DFT results

Q: What does transition-state theory on optB88-vdW//r2SCAN+rVV10 (no better than guessing on published processes) give for the initial uptake of HfCl4 after the inhibitor butanethiol (100 Pa; a full layer wherever it stays) on bare TiN(100) vs. a-SiO₂, σ(OH) = 4.1 nm⁻² (precursor partial pressure 10 Pa) (remark: r2SCAN+rVV10 missed its lab check on sticking probabilities; first steps on ideal surfaces, not a film's selectivity; one patch of a glass that a learned potential made; the slab has a lower form; this approach missed its lab check on selectivity; uptake on TiN(100) is rough)?
A: The orders of magnitude in uptake-rate ratio, TiN(100) over SiO₂, at 150 °C is -32.4, the orders of magnitude in uptake-rate ratio, TiN(100) over SiO₂, at 250 °C is -27.2 and the orders of magnitude in uptake-rate ratio, TiN(100) over SiO₂, at 350 °C is -23.8.